DFT results

When interstitial Ta in monoclinic HfO2 in P21/c (net spin 0 μB at charge +1 and 1 μB at charge 0) is calculated with DD-r2SCAN (remark: a lower electronic state was found; such values missed their lab check), the E<sub>em</sub> for electron capture at q = +1 (vertical, if radiative) is 0.13 eV and the vertical electron photoionization energy of the defect in charge state 0 is 2.36 eV.